Calculated properties

PET-OMat-S (machine-learned potential) run on CoNiGeSi [Pmm2] (remark: doubtful: it relaxed to a cell whose proportions differ from the given one's by over 8%) finished: bulk modulus K = 164 GPa
PET-OMat-S (machine-learned potential) run on CsKNaAlH6 [F-43m] finished: bulk modulus K = 26 GPa
MACE-MPA-0 (machine-learned potential) run on ZnSc2O4 [R3m] finished: bulk modulus K = 151 GPa
MACE-MPA-0 (machine-learned potential) run on Nb3Co5Ni3 [Cm] finished: bulk modulus K = 221 GPa
MACE-MPA-0 (machine-learned potential) run on In2AlPAs2 [Cm] finished: bulk modulus K = 66 GPa
SevenNet-l3i5+D3(BJ) (machine-learned potential) run on Al2NP [R3m] finished: bulk modulus K = 110 GPa
RPBE+D3 run on cubic barium tin oxide [Pm-3m] finished: bulk modulus K = 126 GPa; vs experiment: bulk modulus 145.87 GPa (cubic, ceramic, 298 K, about 95% dense, derived from measured E and G)
PBE run on ordered Al0.75Ga0.25As [Pm-3m] finished: bulk modulus K = 79 GPa
PBEsol run on Nb6AlIr [Pm-3] finished: bulk modulus K = 204 GPa
SevenNet-0 (machine-learned potential) run on In2PAs [P-4m2] finished: bulk modulus K = 50 GPa
PBE run on VAg3 [Pm-3m] finished: bulk modulus K = 94 GPa
SevenNet-0 (machine-learned potential) run on LuScTaNbO8 [P2] finished: bulk modulus K = 152 GPa
PBE run on LiSbSn2O6 [R3] finished: bulk modulus K = 86 GPa
MACE-MPA-0 (machine-learned potential) run on SnPb3Ge4Si4 [Cm] finished: bulk modulus K = 51 GPa
PBEsol run on Mg2SnGeO6 [R3] finished: bulk modulus K = 181 GPa
PET-MAD-S 1.6 (machine-learned potential) run on Sc2GaAlS6 [Cm] finished: bulk modulus K = 44 GPa
PBEsol run on Mg2CdC3N6 [C2/m] finished: bulk modulus K = 101 GPa
LDA run on 3C-elemental silver finished: bulk modulus K = 138 GPa; vs experiment: bulk modulus 103.6 GPa (fcc, 298 K)
rVV10 run on SnGeSeS [Pm] finished: bulk modulus K = 30 GPa
PET-OMat-S (machine-learned potential) run on TaNbMo3 [R3m] finished: bulk modulus K = 225 GPa
MACE-MPA-0 (machine-learned potential) run on BaSrRuO4 [I4mm] finished: bulk modulus K = 103 GPa
PBE run on TiMo3N4 [P-6m2] finished: bulk modulus K = 322 GPa
PET-MAD-S 1.6 (machine-learned potential) run on NbSiC2 [P6_3mc] finished: bulk modulus K = 200 GPa
MACE-MPA-0 (machine-learned potential) run on CdCoTe2 [R3m] (remark: not the ground state) finished: bulk modulus K = 34 GPa